Within PBEsol+D3(BJ), the (010) surface plane of monoclinic Mg<sub>2</sub>Cd<sub>3</sub>Se<sub>2</sub>Te<sub>3</sub> [Cm, #8] (film thickness 8.9 Å) is found to have an ionization potential of 5.6 eV.
Within AM05, the (100) surface plane of orthorhombic Cs<sub>2</sub>SnBrI<sub>3</sub> [Immm, #71] (film thickness 5.8 Å) is found to have an ionization potential of 4.6 eV.
Within HSE03, the (11-20) surface plane of rhombohedral BeZn<sub>3</sub>S<sub>2</sub>Se<sub>2</sub> [R3m, #160] (film thickness 9.5 Å) is found to have an ionization potential of 6.4 eV.
The (100) surface plane of orthorhombic MgZn<sub>2</sub>S<sub>3</sub> [Cmc2<sub>1</sub>, #36] (film thickness 5.8 Å) was studied in TASK, where its ionization potential equals 6.9 eV.
The (100) surface plane of tetragonal Rb<sub>2</sub>PBr<sub>5</sub> [I4mm, #107] (film thickness 11.6 Å) was studied in r2SCAN, where its ionization potential equals 5.9 eV.
The (11-20) surface of KLi2AcBi2 [P-3m1] (7.3 Å film) was studied in HSE06, where its ionization potential equals 3.7 eV.
The (100) surface plane of triclinic H<sub>2</sub>InPO<sub>5</sub> [P-1, #2] (film thickness 10.4 Å) was studied in r2SCAN, where its ionization potential equals 7.0 eV.
Within r2SCAN, the (010) surface of Tl2ZrSe3 [P21/m] (4.0 Å film) is found to have an ionization potential of 5.7 eV.
Within HSE03, a sheet of SbBO3 [P-1] (1 layer) is found to have an ionization potential of 6.5 eV.
The (11-20) surface plane of trigonal Cd<sub>3</sub>STe<sub>2</sub> [P3m1, #156] (film thickness 11.1 Å) was studied in PBEsol+D3(BJ), where its ionization potential equals 5.4 eV.
Within mBEEF, the (11-20) surface plane of rhombohedral InGa<sub>2</sub>B<sub>2</sub>P<sub>5</sub> [R3m, #160] (film thickness 7.3 Å) is found to have an ionization potential of 5.5 eV.
N substituting for S (site 2 of 3) in a sheet of HfPt2S3Se3 (1 in 9) was studied in TM (remark: doubtful), where its ionization potential equals 5.6 eV.
The (100) surface plane of tetragonal RbLiWO<sub>4</sub> [I-4, #82] (film thickness 5.8 Å) was studied in r2SCAN, where its ionization potential equals 6.8 eV.
Within r²SCAN+D3(BJ), the (010) surface of In5NP3As [Cm] (6.1 Å film) is found to have an ionization potential of 5.3 eV.
The (100) surface plane of orthorhombic In<sub>3</sub>AsSSe<sub>2</sub> [Pmn2<sub>1</sub>, #31] (film thickness 6.2 Å) was studied in BEEF-vdW, where its ionization potential equals 5.8 eV.
A slab model of the (001) surface of AuBiO<sub>2</sub> (~12 Å thick, indexed on the ordered crystal's axes, outermost Bi replaced by As) was studied in PBEsol, where its ionization potential equals 5.5 eV.
The (100) surface of Ca2Hf3O8 [C2/m] (15.7 Å film) was studied in HSEsol, where its ionization potential equals 5.1 eV.
The (010) surface of RhAsP [P21/c] (11.8 Å film) was studied in HSE06, where its ionization potential equals 5.2 eV.
The (001) surface of KTaO3 [C2/c] (10.5 Å film) was studied in PBEsol, where its ionization potential equals 6.2 eV.
The (11-20) surface of KGdTe2 [R-3m] (8.9 Å film) was studied in r2SCAN, where its ionization potential equals 4.7 eV.
The (100) surface plane of monoclinic LiVF<sub>6</sub> [C2/m, #12] (film thickness 11.3 Å) was studied in HISS, where its ionization potential equals 12.3 eV.
Within HSE06+D3, a 2D slab of monoclinic Zr<sub>2</sub>Se<sub>3</sub>Te [Cc, #9] (1L) is found to have an ionization potential of 5.7 eV.
A (001)-oriented surface of IrK2Cl2Br4 [C2/m] (11.7 Å thick film) was studied in HSE06, where its ionization potential equals 6.8 eV.
The (10-10) surface plane of hexagonal SnGe [P6<sub>3</sub>/mmc, #194] (film thickness: 11.2 Å, termination: H) was studied in HSEsol (remark: doubtful: this k-mesh is coarse for a metal), where its ionization potential equals 4.7 eV.